With HSE06 hybrid DFT, we obtain for a near-interface Si_C defect in SiO₂/4H-SiC(112̄0) (3.7 Å past interface 2 into 4H-SiC, position bonded to 4 silicon atoms) (remark: one site in one model; a metastable level; includes a wider rearrangement of the stack; not converged with the cell's size; its depth differs with its charge; this method missed its lab check) a vertical level above valence band of 4H-SiC (charge +2 to +1) of 2.71 eV, a relaxation energy after the vertical transition (charge +2 to +1) of 0.60 eV, a vertical level above valence band of 4H-SiC (charge +1 to +2) of 1.24 eV, a relaxation energy after the vertical transition (charge +1 to +2) of 0.86 eV and a mass-weighted displacement ΔQ between the charge states (+2/+1) of 3.1 amu^½ Å.